According to DFT (r2SCAN), Ca2InAl (Fm-3m) has an unscreened Drude plasma energy of 6.05 eV, a lowest-energy plasmon of 10.78 eV, a plasmonic figure of merit −ε′/ε″ at 633 nm of 0.54, an opaque-surface solar absorptance α_sol of 35 %, a daylight transmittance of a 10 nm film of 31 % and a ⟨ε2^inter⟩ (800–2500 nm) of 9.8.
According to DFT (r2SCAN), KTl3Mo2O8 (P-3m1) has a formation enthalpy of -1.83 eV per atom.
At the DFT (r2SCAN) level, La2AuP2O (C2/m) shows an avg. Bader charge (La) of 1.86 e, an avg. Bader charge (Au) of -0.51 e, an avg. Bader charge (P) of -0.93 e and an avg. Bader charge (O) of -1.35 e.
According to DFT (r2SCAN), Eu2ScNbO7 (Imma) has an electron effective mass me* along the a direction of 17 m0 and a me* along b of 17 m0.
At the DFT (r2SCAN) level, V2AuSn (I4/mmm) shows a C11 of 157 GPa, a C12 of 123 GPa, a C13 of 90.2 GPa, a C33 of 218 GPa, a C44 of 93.9 GPa and a C66 of 80.2 GPa.
At the r²SCAN shifted to the HSE06 gap level, RaYb2F8 (C2/m) shows a direct absorption edge (α = 1 μm⁻¹) of 6.44 eV, a calculated offset of the absorption onset above the band gap of 0.05 eV, a direct absorption edge (α = 10 μm⁻¹) of 7.95 eV, a coefficient of direct absorption for 589 nm light of 0.00 per μm and a limiting efficiency of a 0.5-micrometre-thick solar cell based on the direct absorption spectrum of 0.0 %.
At the DFT (r2SCAN) level, CaY2Al2 (P4/mbm) shows a width of the photon-energy range with hyperbolic dispersion of 0.00 eV and a ⟨ε2^inter⟩ (800–2500 nm) of 32.
At the r²SCAN+U level, CrRhO4 (Cmmm) shows an optical absorption per unit volume of a small spherical particle in water between 400 and 700 nm of 10 μm²/μm³ and an optical absorption per unit volume of a small spherical particle in water between 700 and 1350 nm of 13 μm²/μm³.